r2SCAN+rVV10 gives the reaction Hf(NMe2)4 → C8H23HfN4* + H* (by C-H scission; Hf(NMe2)4 = tetrakis(dimethylamido)hafnium) at a full inhibitor layer of 3-hexyne (bound by hexyne → C6H9* + ½ H2; 3.3 per nm²), less one molecule per cell, on clean Mo(110) (simulation cell cross-section 1.54 nm²) (remark: not checked against measurements) a transition-state energy (relative to the separated reactants) of -0.23 eV, an activation barrier (from the adsorbed state) of 0.65 eV, a shift of the transition-state energy by the inhibitor (inhibited less uninhibited surface, each at its best site) of 3.01 eV and a reaction energy (from the separated reactants to the adsorbed products) of -1.19 eV.
HSE06-D3(BJ)//r2SCAN+rVV10 gives the reaction [C2H3O2]* + Ru(C6H6)(chd) → [C2H3O2]Ru(C6H6)* + chd (Ru(C6H6)(chd) = (benzene)(1,3-cyclohexadiene)ruthenium) at a full inhibitor layer of acetic acid (bound by AcOH + OH* → C2H3O2* + H2O; 3.4 per nm²) on amorphous SiO2 surface bearing 4.1 OH groups per nm² (simulation cell cross-section 1.45 nm²) (remark: not checked against measurements; from a constrained structure, not a true saddle; one patch of a glass that a learned potential made; the products lie above the transition state; the slab has a lower form) a transition-state energy (relative to the separated reactants) of 2.43 eV.